In3Ga4Ge2 (indium gallium germanide) (P-62m, #189) by SevenNet-l3i5 (machine-learned potential) -> formation energy 0.1 eV per atom
Ge3C (Imm2) by BEEF-vdW (remark: doubtful: it includes the strain energy of another functional's geometry) -> formation energy 0.7 eV per atom
In6AlN7 (indium aluminum nitride) (R3m, #160) by r²SCAN -> formation energy -0.2 eV per atom
AuAlS2 (P2/c) by optPBE-vdW (remark: doubtful: it includes the strain energy of another functional's geometry) -> formation energy -0.8 eV per atom
ScRa2SbO6 (Fm-3m, #225) by LDA (remark: doubtful: it includes the strain energy of another functional's geometry) -> formation energy -3.0 eV per atom
BaSrTiSnO6 (F-43m) by LDA (remark: doubtful: it includes the strain energy of another functional's geometry) -> formation energy -3.0 eV per atom
HfSb3 (Cmcm) by PBEsol -> formation energy -0.3 eV per atom
intermetallic Nb6Ru7 (R-3m, #166) by r²SCAN -> formation energy -0.2 eV per atom
Zn2Sn2P3Sb (C2) by PBEsol -> formation energy -0.1 eV per atom
BaAg2O2 (barium silver oxide) (I41/amd, #141) by SevenNet-0 (machine-learned potential) -> formation energy -1.2 eV per atom
MgZrN2 (magnesium zirconium nitride) (Pnma, #62) by PBEsol -> formation energy -1.4 eV per atom
intermetallic HfAgAu3 (Amm2, #38) by SOGGA -> formation energy -0.3 eV per atom